Simulation summary

We ran r²SCAN+rVV10 on Si(nPr)Cl3 adsorbed on bare Co(0001) (coverage 1.19 per nm², intact) (remark: this method missed its lab check; at best metastable, as a reacted form is lower in r2SCAN+rVV10) and found that its E_ads (negative for stable adsorption) is -0.81 eV.
We ran rev-vdW-DF2//r²SCAN+rVV10 on hexafluoroacetylacetone (enol) adsorbed on α-cristobalite SiO2(101) with 4.9 single silanols per nm² (coverage 0.61 per nm², intact) (remark: the same calculation in r2SCAN+rVV10 missed its lab check) and found that its E_ads (negative for stable adsorption) is -0.58 eV.
We ran RPBE//rev-vdW-DF2 on PF3(ads) on Si-terminated MoSi2(112), tetragonal phase (remark: the same calculation in rev-vdW-DF2 missed its lab check) and found that its adsorption energy (negative values indicate binding) is 0.29 eV and its formation energy relative to HF(g), PH3(g) and H2(g) is -0.73 eV.
We ran r²SCAN+rVV10 on B2H6 adsorbed on 4H-SiC(0001), with one OH on each top Si atom (coverage 1.02 per nm², intact) (remark: not checked against measurements; an idealized termination) and found that its E_ads (negative for stable adsorption) is -0.26 eV.
When CH3I adsorbed on Al-terminated Al3Ta(110) is calculated with rev-vdW-DF2 (remark: this method missed its lab check), the adsorption energy (negative values indicate binding) is -0.47 eV and the formation energy relative to CH4(g), HI(g) and H2(g) is 0.19 eV.
We ran rev-vdW-DF2//r²SCAN+rVV10 on the CF2/Si0.5Ge0.5(100) adsorption system, clean p(2×2) substrate with buckled dimers (coverage 0.82 per nm², intact) (remark: the same calculation in r2SCAN+rVV10 missed its lab check; one random arrangement of the alloy) and found that its E_ads (negative for stable adsorption) is -1.92 eV.
We ran HSE06-D3//r²SCAN+rVV10 on Ti(NMe2)4 adsorbed on β-Si3N4(0001) with 6.0 F and 6.0 NH per nm² (coverage 0.67 per nm², intact) (remark: not checked against measurements) and found that its E_ads (negative for stable adsorption) is -0.72 eV.
When SH(ads) on clean Cu(111) (coverage 1.14 per nm², intact) is calculated with RPBE (remark: the same calculation in r2SCAN+rVV10 missed its lab check), the E_ads (negative for stable adsorption) is -2.23 eV.
When acetone adsorbed on fluorinated α-Al2O3(0001), with 15.3 bridging F per nm² (coverage 0.73 per nm², intact) is calculated with HSE06-D3//r²SCAN+rVV10 (remark: not checked against measurements), the E_ads (negative for stable adsorption) is -0.35 eV.
When TiI4 adsorbed on H-terminated Si(100)-(2×1) with one H per dimer atom (coverage 0.85 per nm², intact) is calculated with RPBE-D3//r²SCAN+rVV10 (remark: not checked against measurements), the E_ads (negative for stable adsorption) is -0.53 eV.
We ran vdW-DF2 on 1,3-dimethylimidazol-2-ylidene adsorbed on bare β-Mo2N(001) (coverage 0.69 per nm², intact) (remark: the same calculation in r2SCAN+rVV10 missed its lab check; the surface is metastable, as it has a lower form) and found that its E_ads (negative for stable adsorption) is -1.69 eV.
We ran r²SCAN+rVV10 on HCl adsorbed on bare Ge(111), with adatoms and rest atoms (2×2) (coverage 0.60 per nm², intact) (remark: this method missed its lab check) and found that its E_ads (negative for stable adsorption) is -0.31 eV.
When Ru(EtCp)2 adsorbed on Ru(0001), with a quarter layer of O in hcp hollows (2×2) (coverage 0.99 per nm², intact) is calculated with r²SCAN+rVV10 (remark: not checked against measurements), the E_ads (negative for stable adsorption) is -1.50 eV.
We ran r²SCAN+rVV10 on MeOH adsorbed on bare monoclinic HfO2(-111) (coverage 0.76 per nm², intact) and found that its E_ads (negative for stable adsorption) is -1.54 eV.
When HNMe2 adsorbed on bare CoSi2(111), ending in a Si-Co-Si trilayer (coverage 0.91 per nm², intact) is calculated with rev-vdW-DF2 (remark: not checked against measurements), the E_ads (negative for stable adsorption) is -1.32 eV.
We ran rev-vdW-DF2 on GeH4 adsorbed on TiN(111), with a full layer of O in the places of the next N, and H on one O in three (coverage 1.08 per nm², intact) (remark: not checked against measurements; an idealized termination) and found that its E_ads (negative for stable adsorption) is -0.27 eV.